Simulation summary

SnGe₂SiO₈ in No. 81 / DFT-PBEsol (remark: without LO-TO splitting) / highest-frequency Γ mode without LO–TO splitting 982 1/cm
AlAg₂InO₄ in No. 164 / PET-OMAD-S+D3(BJ) (machine-learned potential) / c44 8.79 GPa / polycrystalline Poisson's ratio ν (Hill average) 0.388
K₂Na₂Cd₄Bi₃As in No. 107 / DFT-r2SCAN / computed electronic band gap 0.00 eV
zincblende beryllium sulphide, ε_biax = -1.5% in the (110) plane / DFT-HSE06 / computed electronic band gap 3.97 eV [experiment: unstrained BeS (F-43m): band gap 5.5 eV]
LiCu3TiSe4 in P-43m / rev-vdW-DF2 / cell volume per atom 20.9 Å³/atom
CsRbMg₃SiAs₄ in No. 3, +1.5% shear deformation between [010] and [100] / DFT-PBEsol / strain energy Es 0.483 meV per atom / shearing stress (τ) 0.381 GPa
WTiS₂Se₂ in No. 156 / rVV10 / cell volume per atom 20.5 Å³/atom
Cd₂MgS₂Te in No. 156 / PBEsol+D3 (remark: doubtful: the gap is so narrow that the bands may be crossed or inverted) / computed electronic band gap 0.10 eV
CdPbAsSb in Cc / DFT-PBEsol / cell volume per atom 32.5 Å³/atom
Cs₃RbCu₂P₂ in No. 6 / DFT-r2SCAN / shortest Rb nearest-neighbour distance 3.534 Å / maximum distance from Rb to its first-shell neighbors 4.018 Å
ScZrRuCu in F-43m, on the lattice of ScZrRuIr / AM05 / density of states N(E) averaged over approximately EF ± 0.2 eV 0.666 states/eV per atom
CaZrBi₂ in No. 166, uniaxially strained by +1.2% along [11̄00] / DFT-PBEsol (remark: without LO-TO splitting) / highest-frequency Γ mode without LO–TO splitting 182 1/cm